Calculated properties

a-SiO2 (4.1 OH/nm²), reaction [C2H3O2]* + Ru(EtCp)(NC4H4) → EtCp* + [C2H3O2]Ru(NC4H4) (Ru(EtCp)(NC4H4) = (ethylcyclopentadienyl)(pyrrolyl)ruthenium) at a full inhibitor layer of acetic acid (bound by AcOH + OH* → C2H3O2* + H2O; 3.4 per nm²), 1.45 nm² cell | r2SCAN+rVV10 (remark: not checked against measurements; one patch of a glass that a learned potential made; the slab has a lower form) | reaction energy (from the separated reactants to the separated products) 2.71 eV
Pca2₁ HfO2 with 9.38% Ti on the cation sites, stress-free, one quasi-random Hf29Ti3O64 cell, uniform polarization reversal with oxygen crossing the cation planes, through Pbcm | DFT (LDA) (remark: not checked against measurements) | switching barrier 142.8 meV per formula unit | energy of the reversed state relative to the start, with the dopants left in place 0.2 meV per formula unit | spontaneous polarization (half the charge switched along c) 68.1 μC/cm²